According to r2SCAN, triclinic Ag2CuAuF6 [P-1] has a Cu-site μ_spin magnitude (incl. SOC) of 0.71 μ_B and an Au-site μ_spin magnitude (incl. SOC) of 0.48 μ_B.

According to r2SCAN, monoclinic Ca3Cu2Ge4 [C2/m] has an average volume of calcium atoms by Bader partitioning of 13.9 Å^3, an average volume of copper atoms by Bader partitioning of 17.0 Å^3 and an average volume of germanium atoms by Bader partitioning of 26.5 Å^3.

According to r2SCAN, tetragonal Ti2VRh [P4/mmm] (remark: metallic, and in good metals electrons carry most of the heat) has a Pugh's ductility index (B/G) of 2.30, a longitudinal sound velocity of 6.02 km/s, a S-wave velocity V_S of 3.16 km/s, an average speed of sound of 3.53 km/s, a Debye temperature θ_D of 426 K and an amorphous limit of the lattice thermal conductivity of 1.1 W/mK.

At the r2SCAN level, rhombohedral ordered Hf0.75Zr0.25Co [R-3m] shows a total magnetic moment per atom of 0.48 μB/atom.

According to r2SCAN shifted to the HSE06 gap, trigonal BiZrTaO6 [P-31c] has an ordinary refractive index at 589 nm of 2.32 and a n_c(589 nm) of 2.25.

According to r2SCAN, tetragonal Pd9In2Sn [P4/mmm] has a formation energy of -0.48 eV/atom.

At the r2SCAN level, Cs2UTa3O12 [R-3m] shows a magnetization of 0.030 T and a spin polarization ratio at the Fermi level of -49 %.

At the r2SCAN level, tetragonal Ti3AuAl2 [P4/mmm] shows a mean interband ε″ (800–2500 nm) of 32.

At the r2SCAN+rVV10 level, Y4AuPTe2 [P2/m] shows an ε_2 at 0.5 eV excluding the intraband (Drude) term of 47, an ε_2 at 0.75 eV excluding the intraband (Drude) term of 28, an ε_2 at 1 eV excluding the intraband (Drude) term of 17, an ε_2 at 1.25 eV excluding the intraband (Drude) term of 11, an ε_2 at 1.5 eV excluding the intraband (Drude) term of 6.8 and an ε_2 at 2 eV excluding the intraband (Drude) term of 4.3.

At the r2SCAN level, orthorhombic Ti6Fe5Cu [Immm] shows an average volume of titanium atoms by Bader partitioning of 10.2 Å^3, an average volume of iron atoms by Bader partitioning of 16.9 Å^3 and an average volume of copper atoms by Bader partitioning of 16.5 Å^3.

At the r2SCAN+U level, tetragonal LiFeAlF6 [P4_2nm] shows a width of the fully spin-polarized energy window below the VBM of 1.86 eV and a CBM offset between the two spin channels of 0.56 eV.

At the r2SCAN level, Ra2CaRuO6 [Fm-3m] shows a plasma frequency of 0.78 eV, a root mean square (RMS) electron velocity on the Fermi surface of 0.92 ×10⁵ m/s and a ρ·λ of 85.5 ×10⁻¹⁶ Ω m².

At the r2SCAN level, monoclinic Ba3Pd2Ag4 [C2/m] shows an unscreened Drude plasma frequency ħω_p of 3.80 eV, a smallest eigenvalue of the unscreened plasma frequency tensor of 2.82 eV, an energy of the lowest plasmon mode of 7.74 eV, a −ε_1/ε_2 at 633 nm of 0.05, a solar energy absorption of an opaque layer of 51 % and a T_vis of a 10 nm film of 40 %.

According to HSE06, monoclinic MnF3·3H2O [P2_1/c] has a largest sphere-integrated Mn moment magnitude of 3.29 μ_B.

According to r2SCAN, CaYAuSn [F-43m] has a formation energy of -0.82 eV/atom.

At the r2SCAN level, tetragonal LaPdCuGe2 [I-4m2] shows a number of electrons in occupied 3d states per Cu atom of 9.7, a Cu 3d-band center vs. E_F (occupied states) of -3.17 eV, a number of electrons in occupied 4s states per Ge atom of 1.4, a Ge 4s-band center vs. E_F (occupied states) of -8.88 eV, a number of electrons in occupied 4p states per Ge atom of 3.0 and a Ge 4p-band center vs. E_F (occupied states) of -3.06 eV.

According to r2SCAN, YCoZn11 [C2/m] has a mean Bader charge on yttrium atoms of 1.64 e, a mean Bader charge on cobalt atoms of -0.31 e and a mean Bader charge on zinc atoms of -0.12 e.

According to r2SCAN, AmSiF7 [P21] has a local magnetic moment on Am of 5.40 μ_B.

According to r2SCAN, orthorhombic CsEuZnO3 [Cmcm] has a number of electrons in occupied 3d states per Zn atom of 9.9, a DOS-weighted average of E − E_VBM over occupied Zn 3d states of -5.83 eV, a number of electrons in occupied 2p states per O atom of 5.1 and a DOS-weighted average of E − E_VBM over occupied O 2p states of -2.37 eV.

According to r2SCAN, tetragonal ordered Hf0.5Ti0.5Ga [P4/mmm] has a small-sphere absorption in water over the 400–700 nm range of 14 μm²/μm³ and a small-sphere absorption in water over the 700–1350 nm range of 6.4 μm²/μm³.

At the r2SCAN level, rhombohedral Sr4Ag2Zn [R-3m] shows a number of electrons in occupied 4d states per Ag atom of 9.9, an Ag 4d-band center vs. E_F (occupied states) of -4.89 eV, a number of electrons in occupied 3d states per Zn atom of 10 and a Zn 3d-band center vs. E_F (occupied states) of -7.16 eV.

According to r2SCAN, LaPdAuSn [P63mc] has a real dielectric function ε_1(633 nm) of 0.31 and an imaginary permittivity ε″ at 633 nm of 12.

According to r2SCAN+rVV10, InSnSb [P63mc] has a plasma frequency of 5.08 eV, a root mean square (RMS) electron velocity on the Fermi surface of 8.89 ×10⁵ m/s, a ρ·λ of 17.8 ×10⁻¹⁶ Ω m², a lowest Drude plasma frequency of 4.89 eV, a maximum plasma frequency of 5.45 eV and a ρλ along the most favorable axis of 15.7 ×10⁻¹⁶ Ω m².

According to r2SCAN, trigonal Na2CeF6 [P321] has a distance to the convex hull of 0.0 meV/atom, a cohesive energy of 4.86 eV/atom and a mass density of 4.43 g/cm^3.

According to r2SCAN, cubic Zr2Co6B [Fm-3m] has a local magnetic moment on Zr of -0.23 μ_B, a local magnetic moment on Co of 0.71 μ_B and a local magnetic moment on B of -0.06 μ_B.

According to r2SCAN, orthorhombic CaCoNp2N4 [Cmcm] has a shortest Co–N bond length of 1.92 angstrom, a shortest Np–N bond length of 2.26 angstrom and a shortest Ca–N bond length of 2.49 angstrom.

According to r2SCAN, rhombohedral Fr3(B12H12)Br [R-3m] has a V_zz(Fr) of -12.5 ×10²¹ V/m², a quadrupole asymmetry parameter for francium of 0.13, a V_zz(Br) of -0.73 ×10²¹ V/m², a quadrupole asymmetry parameter for bromine of 0.00, a magnitude of e²qQ/h at the Br site of 5.42 MHz and a highest Br NQR frequency of 2.71 MHz.

According to r2SCAN, rhombohedral Sr3LuRhO6 [R-3c] has a distance to the convex hull of 0.0 meV/atom, a cohesive energy of 5.76 eV/atom and a mass density of 6.86 g/cm^3.

At the r2SCAN+U+rVV10 level, monoclinic FePdCl5 [C2/c] shows an in-plane electron mass of 0.94 m₀, a DOS effective mass m_d* of the conduction band of 3.9 m₀, a CB effective density of states at 300 K of 2e+20 per cm³, an energy distance to the next-lowest conduction band with the same spin orientation of 0.01 eV, a hole mass of 5.2 m₀ and an intralayer hole effective mass of 6.9 m₀.

At the r2SCAN+rVV10 level, orthorhombic RbLaMgTe3 [Cmcm] shows a V/N of 37.8 Å3/atom.

According to r2SCAN+rVV10, orthorhombic BiSbSe3 [Pnma] has a magnitude of e²qQ/h at the Sb site of 192 MHz and a highest Sb NQR frequency of 57.4 MHz.

At the HSE06 level, monoclinic C8H14Cl2Cu2N4S2 [P2_1/c] shows a calculated energy gap of 2.59 eV.